We ran r2SCAN+SOC on ZrPd in P4/nmm, No. 129 (on the lattice of TaPd) and found that its DOS near E_F (about ±0.2 eV) is 0.720 states/eV per atom.
We ran DFT-r2SCAN on LaPtSn2Si in I4mm, No. 107 (remark: without LO-TO splitting) and found that its highest Γ-point phonon frequency is 371 cm-1.
We ran DFT-r2SCAN on L12 FePd3 in Pm-3m (+4.5% biaxial strain in the (110) plane, other dimensions held) and found that its lowest zone-centre optic mode frequency (negative when imaginary) is 85.09 cm-1.
When BaLaS2F in P4/nmm (-1% biaxial strain in the (100) plane) is calculated with revPBE0, the calculated lowest direct bandgap is 2.112 eV, the E_strained − E_unstrained is 1.632 meV atom⁻¹ and the average of the two in-plane principal stresses (tension taken as positive) is -0.987 GPa.
When Ge6Se5Te in C2/m, No. 12 is calculated with PET-OMAD-S (machine-learned potential), the formation enthalpy is -0.2 eV/atom.
We ran DFT-PBEsol on Cu2CdGeTe4 in I-42m (-0.8% uniaxial strain along [001]) (remark: without LO-TO splitting) and found that its highest Γ-point phonon frequency is 221 cm-1.
When BaSrZnN2 in I4mm is calculated with DFT-HSE06, the calculated lowest direct bandgap is 1.572 eV.
We ran rev-vdW-DF2 on ScZrPSe in R3m and found that its DOS near E_F (about ±0.2 eV) is 0.302 states/eV per atom and its mean Fermi velocity ⟨v_F⟩ is 3.220 10⁵ m/s.